DFT results

HfVH3 (P4/nmm) was studied in r²SCAN, where its density equals 9.30 g/cm³, its energy above competing phases equals 21 meV/atom, its cohesive energy equals 4.01 eV/atom and its states at Fermi level equals 0.24 per eV per atom.
Within r²SCAN, CuS (P-6m2) is found to have a density of 4.73 g/cm³, a cohesive energy of 3.71 eV/atom and a states at Fermi level of 0.28 per eV per atom. Measurements on CuS (P63/mmc) find a cohesive energy of 668 kJ/mol (heats of formation). Measurements on CuS (covellite, P63/mmc) find a density of 4.6 g/cm³.